Computed values

formula; space group; system; method; remark; result
HfZrNb3MoN6; Amm2; -; TM; -; near-Fermi-level density of states (DOS, window half-width ≈ 0.4 eV) 0.347 states/eV per atom
Cs2Ni3S4; Fmmm, orthorhombic; V_S^{0} defect, 36-site supercell; HSE; -; "average outward breathing displacement of the defect's nearest neighbours 0.030 Å; largest displacement magnitude among host-lattice atoms 0.214 Å"
(11-20)-oriented InSn surface; P-6m2, hexagonal; 9.7 Å thick layer; optPBE-vdW; doubtful: it includes the strain energy of another functional's geometry; surface formation energy 0.42 J/m²
(100)-oriented Ir2PdSi2 surface; P4/mbm, tetragonal; 7.0 Å thick layer; r²SCAN; -; surface formation energy 2.18 J/m²
ScSe; P63/mmc; neutral Se vacancy (site 2 of 2), 32-atom cell; optB88-vdW; -; near-Fermi-level density of states (DOS, window half-width ≈ 0.4 eV) 0.566 states/eV per atom
Zr7C2N5; C2/m, monoclinic; -; LDA; -; near-Fermi-level density of states (DOS, window half-width ≈ 0.4 eV) 0.278 states/eV per atom
Na3TeH; P6_3/mmc, hexagonal; P_Te defect, 1/6 substitution; PBEsol+D3(BJ); -; "calculated largest energy gap near the Fermi level 1.997 eV; calculated E_gap (HOMO-LUMO) 0.000 eV"
TaNbVO6; Cm, monoclinic; -; Hartree-Fock; -; magnetic moment 0.33 μ_B/atom